Mg2Cd4S3Se3 in P2/m, No. 10, point defect Cl_Se (next to 2 Cd and 4 Mg), 1 in 6
functional: DFT-HSE06
remark: doubtful: it includes the strain energy of another functional's geometry
substitution energy E_sub: 0.04 eV

Zn3Mo2O9 in P2_1/m, No. 11
functional: DFT-PBEsol
calculated width of the largest electronic gap close to EF: 2.924 eV
calculated HOMO-LUMO energy gap ΔEHL: 2.924 eV

Hf3Co4Si4 in Immm, No. 71, neutral point defect Co_Hf (6-fold site), 33-atom cell, from the pure elements
functional: OFR2
remark: doubtful: it includes the strain energy of another functional's geometry
ΔEf: 3.15 eV

PdTeO3 in P2_1/m, No. 11, 2D sheet, 1 layer
functional: HISS+SOC
electron affinity (EA): 2.62 eV

Y2C3N6 in P-1, No. 2, point defect Ir_Y, 1 in 6
functional: DFT-PBEsol
substitution energy E_sub: 8.34 eV

In2Sb4TeSe7 in Pm
functional: r²SCAN+D3(BJ)
DOS within ~0.4 eV of EF: 0.366 states/eV per atom

Hf4In2BN in P-3m1, No. 164, point defect Zn_In, 1 in 8
functional: PET-OMat-S (machine-learned potential)
substitution energy E_sub: 0.53 eV

Nb3Co8Al in P3m1, No. 156, neutral point defect Co_Nb (next to 12 Co and 4 Nb), 36-atom cell
functional: DFT-r2SCAN
DOS within ~0.4 eV of EF: 1.004 states/eV per atom
spin polarisation near the Fermi level: -35.42 %
total spin moment ms of the cell: 40.79 Bohr magnetons
maximum site-projected spin moment: 1.826 Bohr magnetons

Mo4CP in I422, No. 97
functional: DFT-r2SCAN
density ρ: 9.104 g/cc
mean nearest-neighbour (NN) spacing: 2.410 Å
mean nearest-neighbour (NN) distance of phosphorus for a coordination number of 10: 2.436 Å
mean nearest-neighbour (NN) distance of carbon for a coordination number of 10: 2.436 Å

Nb4AlC2 in Cmcm, In substituting for Al, 1 in 4
functional: DFT-HSE06
DOS within ~0.4 eV of EF: 0.341 states/eV per atom

Cu8GaAl2(100) slab in P-1, No. 2, 10.6 Å film
functional: DFT (LDA)
remark: doubtful: it includes the strain energy of another functional's geometry
surface energy γ: 1.91 J/m²

A15 Ta3Sn, point defect Zn_Ta, 1 in 24
functional: DFT-r2SCAN
DOS within ~0.4 eV of EF: 0.757 states/eV per atom